Simulation summary

| compound | space group | functional | remark | result |
|---|---|---|---|---|
| CsYIn₂Br₆ | R3, rhombohedral | MACE-MPA-0 (machine-learned potential) | - | C11 12.83 GPa; C12 11.87 GPa; C13 6.54 GPa; C33 8.97 GPa; C44 2.85 GPa |
| Na₂HgS₂ | I4/mmm, tetragonal | N12 | - | C11 44.45 GPa; C12 13.71 GPa; C13 7.84 GPa; C33 74.50 GPa; C44 -1.55 GPa |
| RbIBr2 | P63/mmc | SevenNet-l3i5 (machine-learned potential) | - | C11 6.21 GPa; C12 4.01 GPa; C13 5.82 GPa; C33 12.88 GPa; C44 0.22 GPa |
| IrCu₂Al | F4̄3m, cubic | SevenNet-0 (machine-learned potential) | - | C11 188.6 GPa; C12 196.9 GPa; C44 57.24 GPa |
| Ba₃NP | P6₃/mmc, hexagonal | HISS | doubtful: the cell is unstable against strain in DFT | C11 74.64 GPa; C12 17.96 GPa; C13 10.88 GPa; C33 86.88 GPa; C44 -19.08 GPa |
| SrSc₂S₄ | I422, tetragonal | PET-MAD-S 1.6+D3(BJ) (machine-learned potential) | doubtful: the cell is unstable against strain in DFT | C11 63.70 GPa; C12 11.29 GPa; C13 13.64 GPa; C33 131.3 GPa; C44 -2.78 GPa |
| Mg5O2Te3 | I-4m2 | MACE-MPA-0 (machine-learned potential) | - | C11 75.51 GPa; C12 39.87 GPa; C13 34.62 GPa; C33 97.63 GPa; C44 -7.71 GPa |
| Hg2BC2 | I4/mmm | PET-OMat-S (machine-learned potential) | - | C11 140.4 GPa; C12 82.66 GPa; C13 42.13 GPa; C33 102.1 GPa; C44 25.21 GPa |
| Fr₂NaAlF₆ | Fm3̄m, cubic | PET-MAD-S 1.6 (machine-learned potential) | - | C11 16.88 GPa; C12 47.97 GPa; C44 15.11 GPa |
| Zr6Sn2O | Fm-3m | DFT (PBEsol) | doubtful: the cell is unstable against strain in DFT | C11 91.12 GPa; C12 147.3 GPa; C44 45.50 GPa |
| LaAu₂ZnAl₂ | P3̄m1, trigonal | SevenNet-0 (machine-learned potential) | - | C11 127.8 GPa; C12 97.43 GPa; C13 63.00 GPa; C33 97.19 GPa; C44 -11.79 GPa |
| K₂TlAsF₆ | R3, rhombohedral | SevenNet-l3i5 (machine-learned potential) | doubtful: the cell is unstable against strain in DFT | C11 -39.72 GPa; C12 107.1 GPa; C13 14.44 GPa; C33 20.48 GPa; C44 6.06 GPa |